HSE06 run on nitrided SiO₂ on the (0001) and (000-1) faces of 4H-SiC, C atom (bonded to 4 Si at 1.88 to 1.98 Å; 2.3 Å from the defect's centre; 1.2 Å into the 4H-SiC from the interface at the Si face (0001) of 4H-SiC) at interstitial H (charge -1; 2.5 Å into the 4H-SiC from the interface at the Si face (0001) of 4H-SiC) in a stack (remark: one small model of the interface) finished: IAO-derived net atomic charge q(C) in the ground state = -1.04 e